We ran PBEsol on neutral F at an interstitial site in orthorhombic Cu2GaAlO4 [Pmma, no. 51] (32 atoms per supercell, pure elements as reference) and found that its ΔEf is -1.49 eV.

When P substituting for C (5-fold site) in monoclinic Mg2C3 [C2/m, no. 12] (site fraction 1/24) is calculated with HSE06 (remark: doubtful: it includes the strain energy of another functional's geometry), the substitutional energy is 1.24 eV.

When a tetragonal La2PdGa(110) slab [P4/mmm, no. 123] (12.9 Å thick film) is calculated with r2SCAN, the electron work function is 2.74 eV.

We ran r2SCAN+D3(BJ) on monoclinic Hf2Ta2S3Se5 [Pm, no. 6] and found that its average volume per atom is 22.4 A^3/atom.